Within HSE06, TiCdAg2S2Se2 [Fmm2, #42] is found to have a calculated min. direct gap of 1.922 eV and an orientationally averaged effective hole mass (harmonic average) of 0.856 mₑ.